DFT results

hydroxylated α-cristobalite SiO2(101) (single silanols, 4.9 OH/nm²), reaction O-H* + AlH3(NMe3) → O-AlH2(NMe3)* + H2 (first ligand exchange), simulation cell of area 1.63 nm²
functional: transition-state theory on HSE06-D3(BJ)//r²SCAN+rVV10
remark: r2SCAN+rVV10 missed its lab check on barriers
log10 of the rate constant (s⁻¹) for reaction from the adsorbed state at 300 °C: 8.0
log10 of the rate constant (s⁻¹) for reaction from the adsorbed state at 400 °C: 8.6